First-principles data

HfZrSn2S8 in P2_1/m, No. 11, (2,2) superlattice; r2SCAN+D3(BJ); strong-absorption edge at α = 10 × 10⁴ cm⁻¹ 2.049 eV; reflectance R at λ = 589 nm 29.23 %; refractive index n (λ = 589 nm) 3.269; imaginary refractive index (589 nm) 0.503; refractive index n (λ = 193 nm) 2.569; imaginary refractive index (193 nm) 2.154
InAl2NP2 in P3m1, No. 156; EV93; strong-absorption edge at α = 10 × 10⁴ cm⁻¹ 2.823 eV; reflectance R at λ = 589 nm 25.76 %; refractive index n (λ = 589 nm) 3.041; imaginary refractive index (589 nm) 0.233; refractive index n (λ = 193 nm) 1.913; imaginary refractive index (193 nm) 2.265
CaMgPN3 in Cm, No. 8, (2,2) superlattice; HSE06; strong-absorption edge at α = 10 × 10⁴ cm⁻¹ 5.401 eV; reflectance R at λ = 589 nm 11.74 %; refractive index n (λ = 589 nm) 2.043; imaginary refractive index (589 nm) 0.000; refractive index n (λ = 193 nm) 2.537; imaginary refractive index (193 nm) 0.589
MgZnC in P4/nmm, No. 129, (1,1) superlattice; GGA-PBEsol; strong-absorption edge at α = 10 × 10⁴ cm⁻¹ 2.347 eV; reflectance R at λ = 589 nm 32.93 %; refractive index n (λ = 589 nm) 3.657; imaginary refractive index (589 nm) 0.350; refractive index n (λ = 193 nm) 2.054; imaginary refractive index (193 nm) 2.799
TlAgS in P4/nmm; M06-2X; strong-absorption edge at α = 10 × 10⁴ cm⁻¹ 3.970 eV; reflectance R at λ = 589 nm 20.64 %; refractive index n (λ = 589 nm) 2.665; imaginary refractive index (589 nm) 0.000; refractive index n (λ = 193 nm) 2.675; imaginary refractive index (193 nm) 1.555
SnSiO4 in I4_1/a, No. 88; MGGAC; strong-absorption edge at α = 10 × 10⁴ cm⁻¹ 4.974 eV; reflectance R at λ = 589 nm 9.811 %; refractive index n (λ = 589 nm) 1.912; imaginary refractive index (589 nm) 0.000; refractive index n (λ = 193 nm) 1.978; imaginary refractive index (193 nm) 0.401
ZnCdC2N4 in R-3m, No. 166, (2,2) superlattice; r²SCAN; strong-absorption edge at α = 10 × 10⁴ cm⁻¹ 4.411 eV; reflectance R at λ = 589 nm 14.14 %; refractive index n (λ = 589 nm) 2.205; imaginary refractive index (589 nm) 0.000; refractive index n (λ = 193 nm) 2.008; imaginary refractive index (193 nm) 1.200
Ge2STe in Pm, No. 6; HSE06; strong-absorption edge at α = 10 × 10⁴ cm⁻¹ 1.093 eV; reflectance R at λ = 589 nm 40.56 %; imaginary refractive index (589 nm) 1.163; refractive index n (λ = 193 nm) 1.265; imaginary refractive index (193 nm) 2.397
Pb3SnSeSTe2 in Pm, 2 + 2 superlattice; r2SCAN+rVV10 (remark: doubtful: the cells may differ in a second way, such as a distortion that only some of them made, so their differences needn't come from the stated change); strong-absorption edge at α = 10 × 10⁴ cm⁻¹ 1.354 eV; reflectance R at λ = 589 nm 55.48 %; refractive index n (λ = 589 nm) 5.698; imaginary refractive index (589 nm) 2.516
Al2SSe2 in I41md; HSE06; strong-absorption edge at α = 10 × 10⁴ cm⁻¹ 4.981 eV; reflectance R at λ = 589 nm 13.81 %; refractive index n (λ = 589 nm) 2.183; imaginary refractive index (589 nm) 0.000; refractive index n (λ = 193 nm) 2.794; imaginary refractive index (193 nm) 1.677
LaAgO3 in Ama2, No. 40; r²SCAN; strong-absorption edge at α = 10 × 10⁴ cm⁻¹ 1.989 eV; reflectance R at λ = 589 nm 31.66 %; refractive index n (λ = 589 nm) 3.390; imaginary refractive index (589 nm) 0.755; refractive index n (λ = 193 nm) 2.074; imaginary refractive index (193 nm) 0.793
YS2 in Immm; r2SCAN-L; strong-absorption edge at α = 10 × 10⁴ cm⁻¹ 3.255 eV; reflectance R at λ = 589 nm 23.50 %; refractive index n (λ = 589 nm) 2.880; imaginary refractive index (589 nm) 0.050; refractive index n (λ = 193 nm) 2.103; imaginary refractive index (193 nm) 1.792
AlSb in P42/mnm; r2SCAN+D4; strong-absorption edge at α = 10 × 10⁴ cm⁻¹ 2.478 eV; reflectance R at λ = 589 nm 34.47 %; refractive index n (λ = 589 nm) 3.841; imaginary refractive index (589 nm) 0.102; refractive index n (λ = 193 nm) 0.790; imaginary refractive index (193 nm) 2.419; vs expt.: AlSb (F-43m): refractive index = 3.4 (approximate)
Cd4SeTe3 in R3m, No. 160; r²SCAN; strong-absorption edge at α = 10 × 10⁴ cm⁻¹ 2.484 eV; reflectance R at λ = 589 nm 25.48 %; refractive index n (λ = 589 nm) 3.020; imaginary refractive index (589 nm) 0.222; refractive index n (λ = 193 nm) 1.856; imaginary refractive index (193 nm) 2.087
tetragonal PbTiO3 in P4mm; DD-PBE0; strong-absorption edge at α = 10 × 10⁴ cm⁻¹ 4.764 eV; reflectance R at λ = 589 nm 16.98 %; refractive index n (λ = 589 nm) 2.402; imaginary refractive index (589 nm) 0.000; refractive index n (λ = 193 nm) 2.918; imaginary refractive index (193 nm) 1.623; vs expt.: refractive index = 2.75 (tetragonal, at 589 nm)
Be8CoIrAl2 in P-4m2, 1 + 1 superlattice; GGA-PBEsol; strong-absorption edge at α = 10 × 10⁴ cm⁻¹ 1.073 eV; reflectance R at λ = 589 nm 48.02 %; refractive index n (λ = 589 nm) 4.488; imaginary refractive index (589 nm) 2.102; refractive index n (λ = 193 nm) 1.884; imaginary refractive index (193 nm) 2.727
CeZrS4 in P4/nmm, No. 129, (2,2) superlattice; r²SCAN; strong-absorption edge at α = 10 × 10⁴ cm⁻¹ 1.334 eV; reflectance R at λ = 589 nm 36.92 %; refractive index n (λ = 589 nm) 3.066; imaginary refractive index (589 nm) 1.706; refractive index n (λ = 193 nm) 1.957; imaginary refractive index (193 nm) 1.687